DFT results

When a B1 indium monophosphide(001) slab (8.2 Å film) is calculated with RPBE, the electronic density of states near the Fermi level (within about 0.2 eV) is 0.559 states/eV per atom.
We ran PBEsol on a Ta₂V(110) slab (space group I4/mmm, no. 139) (6.7 Å film) and found that its electronic density of states near the Fermi level (within about 0.2 eV) is 1.304 states/eV per atom.
We ran LDA on Ni₄InSb (space group P-6m2, no. 187) and found that its electronic density of states near the Fermi level (within about 0.2 eV) is 0.689 states/eV per atom.
When a L12 Fe₃Ga(111) slab (8.4 Å film) is calculated with LDA, the electronic density of states near the Fermi level (within about 0.2 eV) is 1.076 states/eV per atom, the degree of spin polarisation around EF is 3.44 % and the maximum local spin moment is 1.996 Bohr magnetons.
When Ca₃Sr (space group Pm-3m, no. 221) is calculated with r2SCAN+D4, the electronic density of states near the Fermi level (within about 0.2 eV) is 1.226 states/eV per atom.
When CoAl (space group R-3m) is calculated with LDA, the electronic density of states near the Fermi level (within about 0.2 eV) is 1.031 states/eV per atom, the Fermi-surface average of vF is 3.210 10⁵ m/s, the degree of spin polarisation around EF is -12.02 % and the maximum local spin moment is 0.471 Bohr magnetons.
When the (001) surface of LaMnSi2 (space group Cmcm) (6.0 Å film) is calculated with r2SCAN+rVV10, the electronic density of states near the Fermi level (within about 0.2 eV) is 0.328 states/eV per atom, the degree of spin polarisation around EF is -34.92 % and the maximum local spin moment is 3.127 Bohr magnetons.
When a PtPdSi(010) slab (space group C2/m, no. 12) (3.9 Å film) is calculated with PBEsol, the electronic density of states near the Fermi level (within about 0.2 eV) is 0.479 states/eV per atom.
We ran r2SCAN on the (10-11) surface of In4Te3 (space group R-3m) (11.1 Å film) (remark: doubtful) and found that its electronic density of states near the Fermi level (within about 0.2 eV) is 0.296 states/eV per atom.
We ran PBE on a slab cut parallel to the (100) plane of Ta₃Ga₂ (about 10 Å thick) and found that its electronic density of states near the Fermi level (within about 0.2 eV) is 0.656 states/eV per atom.
We ran PBE+rVV10L on Co₂AlPb₂ (space group P-3m1, no. 164) and found that its electronic density of states near the Fermi level (within about 0.2 eV) is 0.846 states/eV per atom.
When a slab cut parallel to the (11-20) plane of YGa₂ (about 13 Å thick, with Li for the outermost Ga) is calculated with WC, the electronic density of states near the Fermi level (within about 0.2 eV) is 0.800 states/eV per atom.
When a LiAg₂(001) slab (space group P2/m, no. 10) (13.8 Å film) is calculated with PBEsol, the electronic density of states near the Fermi level (within about 0.2 eV) is 0.298 states/eV per atom.
When a 2D sheet of tantalum(IV) selenide (TaSe₂) (space group P6₃/mmc, no. 194) (4 layers) is calculated with optB88-vdW, the electronic density of states near the Fermi level (within about 0.2 eV) is 0.831 states/eV per atom.
When monoclinic CoGe (space group C2/m) is calculated with BLYP, the electronic density of states near the Fermi level (within about 0.2 eV) is 0.558 states/eV per atom.
When an anti-rutile dititanium nitride(100) slab (14.9 Å film) is calculated with PBE, the electronic density of states near the Fermi level (within about 0.2 eV) is 0.826 states/eV per atom.
When the (100) surface of CaMnBi2 (space group P4/nmm) (9.0 Å film) is calculated with PBE (remark: not the ground state), the electronic density of states near the Fermi level (within about 0.2 eV) is 0.649 states/eV per atom, the degree of spin polarisation around EF is 24.64 % and the maximum local spin moment is 3.206 Bohr magnetons.
When a 2D sheet of niobium(IV) sulfide (NbS₂) (space group P6₃mc, no. 186) (4 layers) is calculated with LDA, the electronic density of states near the Fermi level (within about 0.2 eV) is 0.567 states/eV per atom.
When the (11-20) surface of FeNiSe2 (space group P-3m1) (5.4 Å film) is calculated with PBE (remark: doubtful), the electronic density of states near the Fermi level (within about 0.2 eV) is 1.166 states/eV per atom.
We ran WC on a C54 titanium disilicide(100) slab (6.0 Å film) and found that its electronic density of states near the Fermi level (within about 0.2 eV) is 0.715 states/eV per atom.
When AlB2-type CaGa₂ (space group P6/mmm, no. 191) is calculated with PBEsol, the electronic density of states near the Fermi level (within about 0.2 eV) is 0.491 states/eV per atom and the Fermi-surface average of vF is 5.681 10⁵ m/s.
We ran LDA on a sheet of Hf3TiSe8 (space group C2/m) (1 layer) and found that its electronic density of states near the Fermi level (within about 0.2 eV) is 0.118 states/eV per atom.
When YTiSi (space group P4/nmm, no. 129) is calculated with r2SCAN, the electronic density of states near the Fermi level (within about 0.2 eV) is 0.484 states/eV per atom, the degree of spin polarisation around EF is -24.42 % and the maximum local spin moment is 0.727 Bohr magnetons.
We ran PBE on the (100) surface of NbTiO4 (space group I-4m2) (5.9 Å film) and found that its electronic density of states near the Fermi level (within about 0.2 eV) is 0.370 states/eV per atom and its maximum local spin moment is 0.002 Bohr magnetons.
We ran PW91 on a PtCu(11-20) slab (space group P-6m2, no. 187) (6.8 Å film) and found that its electronic density of states near the Fermi level (within about 0.2 eV) is 0.638 states/eV per atom.
We ran r2SCAN on a (001) film of CrB (about 9 Å thick, with W for the outermost Cr) and found that its electronic density of states near the Fermi level (within about 0.2 eV) is 0.693 states/eV per atom.
When a TiRuO₄(010) slab (space group Cmmm, no. 65) (6.7 Å film) is calculated with PBE, the electronic density of states near the Fermi level (within about 0.2 eV) is 0.504 states/eV per atom, the degree of spin polarisation around EF is -33.15 % and the maximum local spin moment is 0.867 Bohr magnetons.
We ran PBE on a BaPd₂SbBi(010) slab (space group Pmm2, no. 25) (17.1 Å film) and found that its electronic density of states near the Fermi level (within about 0.2 eV) is 0.566 states/eV per atom.
When a 2D sheet of Nb₃MoS₈ (space group Cm, no. 8) (1 layer) is calculated with rev-vdW-DF2, the electronic density of states near the Fermi level (within about 0.2 eV) is 0.545 states/eV per atom.
When a hcp cobalt metal(0001) slab (space group P6₃/mmc, no. 194) (9.9 Å film) is calculated with PBE, the electronic density of states near the Fermi level (within about 0.2 eV) is 0.937 states/eV per atom, the degree of spin polarisation around EF is -67.12 % and the maximum local spin moment is 1.766 Bohr magnetons.
We ran PBEsol on CoAgCu (space group P3m1, no. 156) (remark: not the ground state) and found that its electronic density of states near the Fermi level (within about 0.2 eV) is 0.862 states/eV per atom, its Fermi-surface average of vF is 3.693 10⁵ m/s, its degree of spin polarisation around EF is -64.05 % and its maximum local spin moment is 1.677 Bohr magnetons.
When a LaIrSi₃(100) slab (space group I4mm, no. 107) (6.4 Å film) is calculated with PBEsol, the electronic density of states near the Fermi level (within about 0.2 eV) is 0.375 states/eV per atom.